Task: estimate the r²SCAN result for an O atom (bonded to 1 Ga and 3 Zn; 2.64 Å from the defect) at interstitial H (charge -1; as H on metal; nearest metals Zn at 1.7 Å, Zn at 1.7 Å, Ga at 2.2 Å, In at 2.8 Å and In at 3.0 Å) in amorphous InGaZnO4 (a-InGaZnO4) (remark: such values missed their lab check; a learned potential made the glass; usually not the lowest form at this charge).
Answer: NQCC C_Q for ¹⁷O 2.31 MHz and EFG asymmetry parameter η 0.87